We ran LAK on AlB4N5 (space group I-4m2) ((100)-plane biaxial strain: -0.5%) and found that its cell volume per atom is 7 Å^3/atom.